{"formula": "wurtzite MgSe", "sg": "P63mc", "xc": "r²SCAN+rVV10 with HSE06 band edges", "p type limit above valence band [eV]": 0.33, "n type limit below conduction band [eV]": -0.61}
{"formula": "SnGa4S7", "sg": "Pc, no. 7", "xc": "r²SCAN with HSE06 band edges", "p type limit above valence band [eV]": 0.59, "n type limit below conduction band [eV]": 0.81}
{"formula": "Zn2Si2As3P", "sg": "C2", "xc": "r²SCAN with HSE06 band edges", "p type limit above valence band [eV]": -0.29, "n type limit below conduction band [eV]": 0.34}
{"formula": "CaSrSi", "sg": "Pnma, no. 62", "xc": "r²SCAN with HSE06 band edges", "p type limit above valence band [eV]": -0.26, "n type limit below conduction band [eV]": -0.76}